compound  space group  case  method  remark  result
Fe5Sn  C2/m  (100)-oriented surface, 14.3 Å thick film  HSE06 hybrid DFT  -  density of states within about 0.2 eV of the Fermi level 0.300 states/eV per atom; spin polarisation near the Fermi level -33.05 %; largest spin moment on one atom 3.117 μB
Mn3Fe  -  (0001) thin film, approximately 12 Å in thickness, {0001}-oriented with respect to the parent hexagonal axes  r2SCAN meta-GGA  -  computed band gap 0.00 eV
Pd2Te3  R-3c  (10-11) surface, 5.8 Å film  DFT (PBEsol)  -  density of states within about 0.2 eV of the Fermi level 0.666 states/eV per atom
LaYBi2  R-3m  (11-20)-oriented surface, 9.1 Å thick film  DFT-LDA  -  work function 3.90 eV
Cu2CdGeSe2S2  Fmm2  -  DFT (PBEsol)  -  median energy of the optical transitions 2.812 eV; energy of mixing from Cu2CdGeSe4 and Cu2CdGeS4 in the I-42m structure 6.470 meV/atom
Ni3Ge  I4/mmm  -  HISS  -  density of states within about 0.2 eV of the Fermi level 0.317 states/eV per atom; mean Fermi velocity 7.594 10⁵ m/s
SrCuSi3  I4mm  neutral Sr vacancy, 25-atom cell  r2SCAN+D3(BJ)-ATM  -  density of states within about 0.4 eV of the Fermi level 0.268 states/eV per atom
Ti2TaMo6  C2/m  (100)-oriented surface, 7.7 Å thick film  r2SCAN meta-GGA  -  computed band gap 0.00 eV
Ge2Bi2Se5  P-3m1  isolated sheet, N = 2 layers  DFT-LDA  -  cleavage energy 0.35 J/m²
Ta2CoAl3  R-3m  hafnium-for-tantalum substitution, 1 out of 8  PET-MAD-S 1.6 (machine-learned potential)  -  substitution energy -0.11 eV
MnHg7S8  P-4m2  far pair  PBEsol+DMFT  -  largest lasting moment of a d shell in the paramagnet 4.758 μB; largest instantaneous moment of a d shell 4.784 μB
Zr3Ti3Ge2Si  P31m  arsenic-for-germanium substitution, 1 out of 12  r2SCAN meta-GGA  -  density of states within about 0.4 eV of the Fermi level 0.632 states/eV per atom
TiIr2Ga  P4/mmm  neutral titanium-on-iridium antisite defect, 32-site supercell  r2SCAN meta-GGA  -  mean outward shift of the defect site's first shell of neighbours 0.014 Å; largest shift of a host atom 0.069 Å
Ti6CoGa2  P-62m  manganese-for-titanium substitution (14-fold site), x_Mn = 8.33%  DFT (PBEsol)  -  density of states within about 0.4 eV of the Fermi level 1.143 states/eV per atom; spin polarisation near the Fermi level 2.09 %; largest spin moment on one atom 2.147 μB
Bi4SeTe5  C2/m  -  DFT (PBEsol)  without LO-TO splitting  top optical phonon 139 cm⁻¹
ZrFe4Au  F-43m  aluminum-for-iron substitution, 1 out of 16  r2SCAN meta-GGA  -  lattice constant a 6.993 Å; mean distance from the doped site to its 6 nearest neighbours 2.504 Å; change in volume per atom 0.762 %